Computed values

## CuSiAsS [P3m1]
HSE06 results
computed band gap: 1.01 eV

## GaInO₃ [#160]
HSE06 results
computed band gap: 3.12 eV
experiment: GaInO3 (β-Ga2O3 type, C2/m): band gap 3.3 eV (approximate)

## GaRbSe₂ [#15]
HSE06 results
computed band gap: 2.84 eV

## In₂₆MoP₂₆Sn [#216]
r2SCAN+rVV10 results
computed band gap: 0.13 eV

## AgAl₅S₈ [#166]
HSE06 results
computed band gap: 2.13 eV

## Zr3SnB5 [P-3m1]
r2SCAN results
computed band gap: 0.00 eV

## Bi₇IKO₄₈Sc₇Sr₁₆ [#2]
HSE06 results
computed band gap: 3.59 eV

## Bi₁₂Ga₁₁MnO₄₈ [#65]
HSE06 results
computed band gap: 0.00 eV